With DFT (PBEsol), we obtain for NaSiGe5 (Cmc21) (remark: doubtful: the cell and its end members may not have kept one structure) a formation energy referenced to the Cmcm phases of NaSi6 and NaGe6 of 10.21 meV per atom.